Calculated properties

## Ti4VMo (space group Amm2)
r²SCAN results
remark: doubtful: the cell and its end members may not have kept one structure
formation energy referenced to the Cmmm phases of V$_{5}$Mo and Ti$_{5}$Mo: 70.46 meV/atom

## Ti$_{3}$V$_{2}$Mo (space group Cmmm)
r²SCAN results
remark: not the ground state; doubtful: the cell and its end members may not have kept one structure
formation energy referenced to the Cmmm phases of V$_{5}$Mo and Ti$_{5}$Mo: 98.66 meV/atom